DFT results

According to PBE0-D3(BJ)//ωB97X-D3(BJ), gaseous NH2OH (name: hydroxylamine) has an IP_vert of 10.51 eV and an adiabatic ionisation potential (AIP) of 8.92 eV.
According to rev-vdW-DF2, the reaction SiBrI* → SiBr* + I* on Si-terminated TaSi2(10-12) has a Si-I bond length in the transition state (breaking bond) of 2.94 Å, a transition-state imaginary-mode wavenumber with immobile slab atoms, sign dropped of 61 cm^-1, a net atomic Bader charges summed over the adsorbate in the transition state of -0.41 e and a ΔZPE‡ (forward) of -0.01 eV.
At the r²SCAN + Landauer transport level, Sn at the Σ5 (210)[001] symmetric tilt grain boundary in fcc Rh (substituting for Rh, 1.24 solute atoms per nm²) (remark: this method missed its lab check on pure metals' clean boundaries; may not be converged) shows an additional specific resistance due to the solute of 0.065 fΩ m², an AR of 0.374 fΩ m², an average electron reflection coefficient of 46.8 % and a Landauer G/A of 1.253 ×10¹⁵ S/m².
According to a collision-limit estimate on PBE0-D3(BJ), the gas-phase reaction [CaH2]2 → 2 CaH2 (remark: not checked against measurements) has a log10 of the upper limit to the high-pressure-limit rate constant (s⁻¹) at 200 °C of -7.3, a log10 of the upper limit to the high-pressure-limit rate constant (s⁻¹) at 300 °C of -2.9 and a log10 of the upper limit to the high-pressure-limit rate constant (s⁻¹) at 400 °C of 0.1.
At the r²SCAN+rVV10 level, antipolar orthorhombic (Pbca) HfO2 with Ce on 6.25% of the cation sites (stress-free, one quasi-random Hf30Ce2O64 cell) shows an effective coordination number of cerium of 6.8, an average bond length of Ce of 2.260 Å, an effective coordination number of hafnium of 6.9, an average bond length of Hf of 2.137 Å, an effective coordination number of oxygen of 3.4 and an average bond length of O of 2.140 Å.
At the RPBE on rescaled r²SCAN geometries level, an isolated 0.43 nm thick (111) slab of AlRu [Pm3̄m, No. 221] (5 atomic layers, both faces Al-terminated) (remark: not checked against measurements) shows an excess energy with respect to bulk at 0 K with metallic aluminum as the reference for surplus atoms of 0.683 eV per atom and a surface energy per nominal area at 0 K (excess atoms referenced to Al metal) of 1.73 J/m².
At the HSE06 ΔSCF on r²SCAN+rVV10 geometries level, a Sn atom (bonded to 4 Cl, and to O of the surface) of intact adsorbed SnCl4 on non-crystalline Al₂O₃ carrying 7.2 OH per nm² of surface (coverage 0.90 per nm²) (remark: its lab check passed, but had no case like this; one small patch, and a learned potential made the glass; the surface is metastable, as it has a lower form; its calibration, in a metal, may not carry over) shows an EB(Sn 3d5/2) (adsorbate-free surface E_vac = 0, calibrated to one experimental line) of 492.73 eV.
According to rev-vdW-DF2, CO on S's site in free-standing monolayer 2H-MoS2 has a stable charge state at midgap Fermi level of 0.00 e.
At the LAK on r²SCAN geometries level, a Zn atom (with a share of the trapped electrons; neighbours O at 1.95, 1.97 and 2.16 Å; nearest metal Zn at 2.55 Å; 1.59 Å from the defect) at an O vacancy (charge 0; the missing O was bonded to 4 Zn; nearest metals Zn at 1.6 Å, Zn at 1.7 Å, Zn at 1.7 Å, Zn at 1.9 Å and Zn at 3.7 Å) in amorphous Ga-Zn oxide (Ga:Zn = 1:5) (remark: such values missed their lab check; a learned potential made the glass) shows a ⁶⁷Zn quadrupole coupling constant (C_Q) of 18.7 MHz and an asymmetry parameter of the nuclear quadrupole interaction of 0.29.
At the DFT-LDA level, polar orthorhombic (Pca21) ZrO₂ with Sr on 6.25% of the cation sites and Mo on 6.25% of the cation sites (stress-free, one quasi-random Zr28Sr2Mo2O64 cell) (remark: not checked against measurements; uncertain, as one strain is very soft) shows a BH of 201 GPa and a modulus of rigidity (Hill average) of 95 GPa.
At the DD-PBE0 level, interstitial H in amorphous InGaZnO4 (168-atom sample no. 7, Fermi level at the conduction band minimum, against ½H2) (remark: a learned potential made the glass; not checked against measurements) shows a formation energy of the most favorable site in the +1 charge state of -0.63 eV and a formation energy of the charge -1 defect at its most stable site, with only hydrides counted in the -1 state of 0.25 eV.
At the DFT-LDA level, a rutile cell of 8 TiO₂ formula units in which hafnium replaces 2 of the titanium atoms (one quasi-random cell, stress-free, space group P1, the ideal rutile cell's axes a ≤ b, single domain at 0 K and fixed strain) (remark: the same calculation in r2SCAN+rVV10 missed its lab check; the cell is polar, so this may be a frozen ferroelectric's response; undoped rutile TiO2 comes out much too soft) shows a secant permittivity along c between ±1 MV/cm of 105, a P(1 MV/cm) − P(0) along c in the stiffer sense of 8.84 μC/cm2, a stored energy density at 1 MV/cm along c (stiffer field polarity) of 4.39 J/cm³, an induced dipole moment per unit volume at 1 MV/cm along +c or −c, whichever is dielectrically softer of 9.53 μC/cm2 and a volumetric energy density stored on charging to 1 MV/cm along c with the softer bias polarity of 4.85 J/cm³.
At the ωB97X-D3(BJ) level, the gas-phase reaction WF6 + Si(OH)2(OSiH3)2 → W(OSi(OH)(OSiH3)2)F5 + HF (second reactant: a molecular model of a geminal silanol; surface modeled: silica) shows a W–F interatomic distance for the bond that reacts in the first reactant of 1.84 Å, a MBO of the reacting W–F bond in reactant 1 of 1.09, a Hirshfeld charge q_W in reactant 1 of 0.99 e, a r(H-O) for the reacting bond of reactant 2 of 0.96 Å and a second-reactant Mayer bond order for the H–O bond that undergoes reaction of 0.93.
At the transition-state theory on RPBE//r²SCAN+rVV10 level, the reaction NH3(g) + H* → NH2* + H2(g) (exchange with a surface group; the two bonds swap partners) at a surface Si atom on 4H-SiC (0001) surface with all dangling bonds capped by H (0.98 nm² cell) (remark: not checked against measurements) shows a log10 r (r in s⁻¹ per free site), from the gas phase at 1 Torr and 1100 °C of -4.8, a log10 r (r in s⁻¹ per free site), from the gas phase at 1 Torr and 1350 °C of -3.6 and a log10 r (r in s⁻¹ per free site), from the gas phase at 1 Torr and 1600 °C of -2.7.
At the PBEsol + Boltzmann transport with a constant mean free path level, MoYC₂ [Pnma, No. 62] (r2SCAN structure, axes b < a < c) (remark: the same calculation in r2SCAN missed its lab check; the mean Hall coefficient's sign depends on the scattering that is assumed) shows a normal Hall coefficient at 295 K (low field along a, negative for n-type conduction) of 0.973 ×10⁻¹⁰ m³/C, a low-field ordinary Hall constant at 295 K for a field applied along the b direction (positive if hole-like) of -6.82 ×10⁻¹⁰ m³/C, an initial slope dρ_H/dB of the ordinary Hall resistivity at 295 K for B ∥ c (negative if electron-like) of 5.35 ×10⁻¹⁰ m³/C and an ordinary ⟨RH⟩ (295 K, B → 0, orientation average) of -0.164 ×10⁻¹⁰ m³/C.
According to scalar-relativistic CCSD(T), the Mg–K pair (neutral atoms, isolated) (lowest electronic state found, relative to the separate atoms) (remark: not checked against measurements) has a potential energy of interaction with the atoms 0.4 Å apart of 1096.9 eV, a potential energy of interaction with the atoms 0.45 Å apart of 802.5 eV, a potential energy of interaction with the atoms 0.5 Å apart of 591.4 eV, a potential energy of interaction with the atoms 0.6 Å apart of 341.3 eV, a potential energy of interaction with the atoms 0.7 Å apart of 213.5 eV and a potential energy of interaction with the atoms 0.8 Å apart of 143.5 eV.
At the r²SCAN-D4//ωB97X-D3(BJ) level, the gas-phase dissociative electron attachment e⁻ + 4-NCC6H4NH2 → C6H6N⁻ (SMILES Nc1cc[c]cc1) + CN (parent molecule: 4-aminobenzonitrile) (remark: not checked against measurements) shows a thermochemical onset at 0 K of 5.02 eV.
According to PBE0-D3(BJ)//ωB97X-D3(BJ), the gas-phase ion-pair formation e⁻ + Rh(allyl)2 → Rh(allyl)⁺ + allyl⁻ + e⁻ (remark: not checked against measurements) has a thermochemical onset at 0 K of 9.00 eV.
According to DD-RSH-CAM, Zn_Ga in cubic GaP (remark: this method missed its lab check) has a maximum stable charge state of 0.00 e and a minimum stable charge q_min of -1 e.
At the r2SCAN meta-GGA level, nickel at the coincidence-lattice interface of copper (111) with the tantalum-terminated (0001) face of WC-type TaN (one solute atom per 0.66 nm², matched at 4:3 surface cells, rotated by 30°, TaN strained by -0.6% and -0.6%) (remark: not checked against measurements; an idealized interface, with no sites tried inside the TaN; the host has moments that may be an artifact; the conductor would break within itself first) shows a solute segregation energy to the free Cu fracture surface relative to a substitutional site in bulk Cu (negative if bound) of 0.03 eV.
At the PBEsol ΔSCF on r²SCAN+rVV10 geometries level, an N atom (bonded to 2 N, and to Si of the surface) of intact adsorbed benzotriazole on bare C54-TiSi2(001) (coverage 0.64 per nm²) (remark: not checked against measurements; the thin slab distorts; the surface is metastable, as it has a lower form) shows a core-level N 1s binding-energy shift (relative to N bonded to 2 N in gaseous benzotriazole, after adding the adsorbate-free surface's work function) of -2.68 eV.
According to DFT-LDA, polar orthorhombic (Pca21) ZrO2 with K on 6.25% of the cation sites and compensating vacancies on 4.69% of the O sites (stress-free, one quasi-random Zr30K2O61 cell) (remark: a more distorted form of the stress-free polar phase is lower) has a mean static relative permittivity at constant strain of 23.9, a clamped static relative permittivity along a (long axis) of 21.2, a static dielectric constant along b at fixed strain of 24.6 and a static dielectric constant along the polar c axis at fixed strain of 25.8.
At the r2SCAN meta-GGA level, P_Zr in ordered Hf₀.₅Zr₀.₅O₂ [P1̄, No. 2] (an ordered alloy) shows a d_min(P–O), q = +1 of 1.54 Å, a displacement of P from the lattice site in charge state +1 of 0.66 Å, a d_min(P–O), q = -1 of 1.65 Å and a displacement of P from the lattice site in charge state -1 of 0.58 Å.
According to rev-vdW-DF2 with HSE06 band edges, Cr on Si's site in zinc-blende GeSi [F-43m] (with the pure elements as reservoirs) (remark: not checked against measurements) has an energy of defect formation with the Fermi level at the gap centre of 2.13 eV and a most stable charge state with the Fermi level at midgap of 0.00 e.